Calculated properties

DFT (LDA) gives the (11-20) surface of Pb2SnS2Te in P-3m1 (8.5 Å film) (remark: doubtful: it includes the strain energy of another functional's geometry) a surface energy of 0.38 J/m2.